| Compound | Symmetry | System | Functional | Remark | Result |
|---|---|---|---|---|---|
| gaseous ZnClBr | - | name: bromochlorozinc | ωB97M-V without VV10//ωB97X-D3(BJ) | - | μ_tot 0.32 D |
| gaseous WBr6 | - | name: tungsten hexabromide | r²SCAN-D4//ωB97X-D3(BJ) | not checked against measurements | vertical ionization energy 9.40 eV; adiabatic ionisation energy to the rearranged cation 9.10 eV; vertical electron affinity 3.68 eV; adiabatic electron affinity 3.90 eV; vertical electron detachment energy of the anion 3.87 eV |
| clean (111) facet of Pt | - | reaction aniline → NHPh* + H* (by N-H scission), 1.07 nm² cell | optB88-vdW//r²SCAN+rVV10 | not checked against measurements; its electronic state is in doubt | ΔE_rxn (separated reactants → adsorbed products) -1.27 eV |
| WSi2 | I4/mmm, tetragonal | C11b structure, in compression along [001], other stresses relaxed | GGA-PBEsol | past the first instability in r2SCAN | compressive load per unit instantaneous area at 18% axial shortening 165.3 GPa; compressive load per unit instantaneous area at 20% axial shortening 197.1 GPa; compressive load per unit instantaneous area at 22% axial shortening 238.1 GPa; compressive load per unit instantaneous area at 24% axial shortening 285.2 GPa; compressive load per unit instantaneous area at 26% axial shortening 339.6 GPa; compressive load per unit instantaneous area at 28% axial shortening 399.1 GPa |
| amorphous mixed oxide of indium, gallium and zinc in the atomic proportions 2:2:1 | - | In atom (bonded to 6 O at 2.07 to 2.48 Å), defect-free, quenched sample 7 | r²SCAN | such values missed their lab check, which had only other elements; a learned potential made the glass; the sign means little, as η is near 1 | ¹¹⁵In NQCC (C_Q) -170 MHz; quadrupolar asymmetry parameter ηQ 0.94 |
| diamond (C) | - | substitutional Ru (RuC), in its lowest form at each charge | DD-r²SCAN | - | P_min (q = +1, EF at VBM), lowest principal value of the elastic dipole tensor Pij (P > 0 for expansion) 34.0 eV; intermediate principal value of the force dipole tensor (elastic dipole, positive for dilation of the crystal) in the +1 charge state, EF at the valence band top 34.0 eV; highest principal component of the elastic dipole tensor, P_max (charge state +1, Fermi level at the valence band maximum, positive for expansion of the host) 40.7 eV |
| gaseous CuCl(OH)⁺ | - | triplet, cation of: chloro(hydroxo)copper | B2GP-PLYP-D3(BJ)//ωB97X-D3(BJ) | the singlet is spin-contaminated, so the true gap is probably about twice this; a ground state's spin is unsure; an electronic state is unsure | singlet energy relative to the triplet (without ZPE) -1.00 eV |
| amorphous Al2O3 surface bearing 7.2 OH groups per nm² | - | H2O adsorbed on a full inhibitor layer of butylphosphonic acid (bound by BuPO3H2 + OH* → PC4H10O3* + H2O; 5.4 per nm²), 1.11 nm² cell | transition-state theory on ωB97M-V//r²SCAN+rVV10 | r2SCAN+rVV10 missed its lab check on layers' densities and losses; one patch of a glass that a learned potential made; the reference surface relaxed to a lower form; the slab has a lower form | Arrhenius activation energy Ea,des for desorption of the intact molecule, T = 250 °C 0.39 eV; log10[k_des,mol (s⁻¹)] at 150 °C 11.1; log10[k_des,mol (s⁻¹)] at 250 °C 12.0; log10[k_des,mol (s⁻¹)] at 350 °C 12.6; log10[k_des,mol (s⁻¹)] at 450 °C 13.0 |
| 3-atom W nanocluster on the Si(100)-(2×1) surface whose dimer atoms are each terminated by one H | - | lowest form found, including any reaction with the surface | GGA-PBEsol | the same calculation in r2SCAN+rVV10 missed its lab check; an atom lies within the surface; it reacts with the surface, and a lower structure may well be missing | excess energy per atom relative to the bulk metal 2.29 eV; cluster binding energy per atom with respect to atoms in vacuum (> 0 if bound) 6.85 eV |
| Sc2Pt3Si2 | Pbam, orthorhombic | r2SCAN structure, axes c < a < b | r²SCAN | - | G/A (ballistic) across (111) 0.167 ×10¹⁵ S/m² |
| BN | F-43m | H on N's site, charge +1, 1 unpaired electron, no free-carrier scattering, 1e20 defects/cm³ | r²SCAN + T-matrix and Boltzmann transport | this method missed its lab check on dopants that give free carriers; the defect's scattering is probably a little low; leaves out scattering by the defect's spin or reorientation | lattice thermal conductivity at room temperature with defect scattering from force-constant changes only 263 W/(m·K) |
| amorphous HfO2 surface bearing 6.7 OH groups per nm² | - | reaction Hf(NMe2)4 → HfC8H24N4(H)* (in which the surface's O-H bond parts, with what it took from the surface in brackets; Hf(NMe2)4 = tetrakis(dimethylamido)hafnium) at a full inhibitor layer of iodoethane (bound by EtI → C2H5* + I*; 1.7 per nm²), less one molecule per cell,, 1.19 nm² cell | optB88-vdW//r²SCAN+rVV10 | not checked against measurements; one patch of a glass that a learned potential made | ΔE_rxn (separated reactants → adsorbed products) -2.36 eV |
| Pt2Sn3 | P6_3/mmc, hexagonal | r2SCAN structure | r²SCAN | - | G/A (ballistic) across (0001) 0.380 ×10¹⁵ S/m²; G/A (ballistic) across (10-10) 0.571 ×10¹⁵ S/m²; G/A (ballistic) across (11-20) 0.586 ×10¹⁵ S/m²; G/A (ballistic) across (10-11) 0.556 ×10¹⁵ S/m² |
| gas-phase reaction RuCpEt(CO)2 + H2O → RuCp(OH)(CO)2 + C2H6 | - | - | transition-state theory on CCSD(T)//PBE0-D3(BJ) | not checked against measurements; the barrier from the reactants' complex may be much higher | base-10 logarithm of the per-molecule reaction rate in s⁻¹ at 200 °C and p(co-reactant) = 100 Pa -22.3; base-10 logarithm of the per-molecule reaction rate in s⁻¹ at 300 °C and p(co-reactant) = 100 Pa -18.0; base-10 logarithm of the per-molecule reaction rate in s⁻¹ at 400 °C and p(co-reactant) = 100 Pa -14.9 |
| perovskite SrTiO3 with 1 In for Ti and 1 F for O in 8 formula units | - | lowest arrangement found, stress-free, space group P1, pseudocubic axes a ≤ b ≤ c | GGA-PBEsol | the same calculation in PBEsol on the r2SCAN+rVV10 structure missed its lab check | aa component of the electronic dielectric tensor 5.61; high-frequency dielectric constant along b 5.57; optical-frequency dielectric constant for E ∥ c 5.32 |
| GeH4 on freestanding 1L-MoS2 | - | coverage 0.72 per nm², intact | r²SCAN+rVV10 | not checked against measurements | Ead (negative values indicate attraction to the surface) -0.18 eV |